HSE06 run on monoclinic HfO2(001) on amorphous SiO2, O atom (bonded to 2 Si at 1.63 Å and 1 Hf at 2.79 Å; 4.2 Å from the defect's centre; 1.7 Å into the amorphous SiO2 from the interface) at an O vacancy (charge +2; 0.6 Å into the amorphous SiO2 from the interface) in a stack (remark: one small model of the interface) finished: ground-state IAO charge of O = -0.91 e
r2SCAN ΔSCF on r2SCAN+rVV10 geometries run on pristine Co(0001), O atom (bonded to H and C) of intact adsorbed EtCOOH, coverage = 1.19/nm2 (remark: its lab check passed, but had no case like this) finished: O 1s core-level binding energy relative to EF (calibrated against one experimental peak) = 533.58 eV
r²SCAN run on 4H-SiC, defect pair of S replacing C and a C vacancy (S_C–V_C), 4H polytype, charge +1, Cs symmetry, atom: the defect's S, with 4 Si as neighbours finished: on-site force constant along the stiffest axis (all other atoms fixed) = 20.8 eV/Å², on-site force constant along the intermediate principal axis (all other atoms fixed) = 20.2 eV/Å², self-force constant along the softest principal axis with the rest of the lattice frozen = 13.7 eV/Å²
r²SCAN run on h-BN (P6₃/mmc), defect pair of Al replacing B and C replacing B (Al_B–C_B), expt. lattice, Q = +1 (remark: such values missed their lab check, which had only other elements) finished: defect-induced change in the 1s binding energy of one boron atom 2.2 Å from the center of the defect (initial-state model, relative to the perfect crystal) = 1.23 eV, defect-induced change in the 1s binding energy of one boron atom 2.3 Å from the center of the defect (initial-state model, relative to the perfect crystal) = 0.99 eV, defect-induced change in the 1s binding energy of one boron atom 2.8 Å from the center of the defect (initial-state model, relative to the perfect crystal) = 1.45 eV, defect-induced change in the 1s binding energy of one boron atom 3.3 Å from the center of the defect (initial-state model, relative to the perfect crystal) = 1.24 eV, initial-state B 1s core-level binding-energy shift relative to the perfect crystal, averaged over 2 atoms 3.4 Å from the defect center (3rd highest value among 3 site types at that distance) = 0.40 eV, initial-state B 1s core-level binding energy shift relative to the pristine crystal for an atom 3.4 Å from the defect center (2nd highest value among 3 inequivalent site types at that distance) = 1.29 eV
rev-vdW-DF2 run on Si₂N₂O (amorphous surface, NH₂: 1.7 nm⁻², OH: 3.4 nm⁻², NH: 3.4 nm⁻²), band of the antisymmetric Si-N stretch of NH bonded to two Si (mixed with the Si-N stretch of NH2 bonded to Si; 3 modes per cell), supercell cross-section 1.2 nm² (remark: one small patch, and a learned potential made the glass) finished: mean bond distance of the stretching bonds = 1.728 angstrom
RPBE//r2SCAN+rVV10 run on H/Ge(001)-(2×1), reaction GeCl4(g) + H* → GeCl3* + HCl(g) (exchange with a surface group; the two bonds swap partners) at a surface Ge atom, periodic surface cell, 2.56 nm² (remark: not checked against measurements) finished: overall reaction energy, from separated reactants to separated products = 0.01 eV
B2GP-PLYP-D3(BJ)//ωB97X-D3(BJ) run on the gas-phase dissociative electron attachment e⁻ + V(SMe)4 → V(SMe)3⁻ (rearranged) + SMe (remark: not checked against measurements) finished: thermodynamic threshold energy at 0 K = 1.45 eV
HSE06-D3(BJ)//r2SCAN+rVV10 run on F-covered monoclinic HfO₂(1̄11), 18.3 F atoms/nm², reaction Hf* + 4 F* + PEt3(g) → Hf vacancy + HfF4(PEt3)(g) at a top Hf atom (originally bonded to 6 F; already out on the surface, 6.3 Å from its lattice site), restructured surface, 1.31 nm² supercell (remark: not checked against measurements; the surface has many rebuilt forms, and lower ones may exist; the surface is metastable, as it has a lower form) finished: overall ΔE per removed atom = 1.42 eV
HSE06 run on zinc-blende SiGe (F-43m), Ni on Si's site, an ordered alloy, charge +1, spin 1/2, about C3v symmetry, nucleus: Si with 4 Ge at 2.40 Å, 7.86 Å from the atom with the most spin, mean of 3 alike (remark: sensitive to the k-mesh; rough, as it's sensitive to the k-mesh; the isotropic part lacks core polarization) finished: ²⁹Si a_iso = -3.20 MHz, ²⁹Si anisotropic hyperfine parameter b (with A∥ = a + 2b) = -1.00 MHz
HSE06 on r2SCAN geometries run on amorphous In-Zn oxide (In:Zn = 2:1), Zn atom (bonded to 4 O at 1.96 to 2.09 Å), defect-free, quenched sample 6 (remark: such values missed their lab check; a learned potential made the glass; the sign means little, as η is near 1) finished: zinc-67 quadrupolar coupling C_Q = -13.0 MHz
TASK on r2SCAN+rVV10 geometries run on ferroelectric Pca2_1 HfO₂(001) film sandwiched between Mo(110) electrodes under short-circuit conditions, 8 cation planes thick, bcc Mo strained to fit the film, abrupt single-domain model, polarization counted from cubic fluorite, with 1/2 O removed and 1/2 N added for each outermost cation at its top interface (remark: not checked against measurements) finished: difference in average electron barrier height of the two interfaces (polarization up minus down) = -0.62 eV
PBEsol run on AlRu (Pm3̄m), randomly distributed substitutional Sb on Al sites, 6.1 defects per 100 lattice sites, i.e. 12% of the Al sublattice finished: typical nearest-neighbour Sb–Sb separation = 3.86 angstrom, typical nearest-neighbor distance from Sb to Al = 3.01 angstrom, typical nearest-neighbor distance from Sb to Ru = 2.60 angstrom, typical nearest-neighbour Al–Al separation = 2.94 angstrom, typical nearest-neighbor distance from Al to Ru = 2.57 angstrom, typical nearest-neighbour Ru–Ru separation = 2.97 angstrom
collision-limit rate theory on r2SCAN-D4//ωB97X-D3(BJ) run on reaction of RhCl₂I with HI to form RhClI₂ and HCl in the gas phase (remark: the same calculation in ωB97M-V missed its lab check on rates; no saddle was found, and the real rate may be far lower; a ground state's spin is unsure; needs a change of spin, so may be far slower) finished: upper-bound log10 k_inf (singlet pathway, T = 100 °C, k_inf in cm3 molecule-1 s-1) = -9.6, upper-bound log10 k_inf (singlet pathway, T = 200 °C, k_inf in cm3 molecule-1 s-1) = -9.6, upper-bound log10 k_inf (singlet pathway, T = 300 °C, k_inf in cm3 molecule-1 s-1) = -9.6, upper-bound log10 k_inf (singlet pathway, T = 400 °C, k_inf in cm3 molecule-1 s-1) = -9.5
G0W0@ωB97X-D3(BJ)//ωB97X-D3(BJ) run on gaseous CoF2Cl, name: chlorodifluorocobalt (remark: not checked against measurements) finished: binding energy of occupied level 7, counted from the highest, with levels of like energy grouped = 14.4 eV, binding energy of occupied level 8, counted from the highest, with levels of like energy grouped = 14.8 eV, binding energy of occupied level 9, counted from the highest, with levels of like energy grouped = 14.8 eV, binding energy of occupied level 10, counted from the highest, with levels of like energy grouped = 15.2 eV, binding energy of occupied level 11, counted from the highest, with levels of like energy grouped = 15.4 eV, binding energy of occupied level 12, counted from the highest, with levels of like energy grouped = 15.6 eV
r²SCAN run on TiB₂ (P6/mmm), F interstitial migration, at the energy maximum along the (001) in-plane migration path, 2 B and 2 Ti around F finished: QTAIM atomic charge q(F) = -0.91 e, F Bader volume = 7.1 Å³
r2SCAN ΔSCF on r2SCAN+rVV10 geometries run on β-Si₃N₄ (0001) surface without adsorbates, O atom (in C5HF6O2; bonded to C, and to Si of the surface; one of 2 alike) of reacted hexafluoroacetylacetone (enol) (split into C5HF6O2 (on N and Si) and H (on N)), coverage = 0.67/nm2 (remark: its lab check passed, but had no case like this; the surface is metastable, as it has a lower form; other products may be lower) finished: binding energy Eb of the oxygen 1s level with respect to the vacuum level of the surface without adsorbates (calibrated to one measured line) = 537.64 eV